Formula  Symmetry  Method  G [GPa]  Young's modulus of elasticity [GPa]  experiment
Co24Ni5  I-43m  DFT (r2SCAN)  61  166  -
NaTe2  I4/mcm, No. 140  DFT (r2SCAN)  13  34  -
Mg2VO3  Immm  r2SCAN+U  126  305  -
OsSi2P4  P1, No. 1  DFT (r2SCAN)  112  269  -
ordered Sr2.5Ca0.5Ir2O9  Pc, No. 7  DFT (r2SCAN)  25  62  -
Os2ThP2  C2/c, No. 15  DFT (r2SCAN)  56  153  -
NbO2  P21/c  DFT (r2SCAN)  97  254  NbO2 (tetragonal, I41/a): shear modulus 97.19 GPa (296 K, Hill average from single-crystal constants, ultrasonic pulse)
Al2Ge2Te5  P-3m1  r2SCAN+D4  16  41  -
Ni4GeO6  C2/m, No. 12  r2SCAN+U  99  250  -
ordered Cs0.5Na0.5F  Pnma, No. 62  r2SCAN+rVV10  15  41  -
Sc24Na2Sb6N21  P-31m, No. 162  DFT (r2SCAN)  71  179  -
Al  Fm-3m  DFT (r2SCAN)  43  113  shear modulus 25 GPa (fcc, 298 K), Young's modulus 68.9 GPa (wire)
lithium bichromate (Li2Cr2O7)  C2/c, No. 15  r2SCAN+rVV10  21  54  -
Pt3Ge2  Pnma, No. 62  DFT (r2SCAN)  56  153  -
In2Ni2Mn  P-3m1, No. 164  DFT (r2SCAN)  53  137  -
BiCs3S4  Pnma, No. 62  DFT (r2SCAN)  7  17  -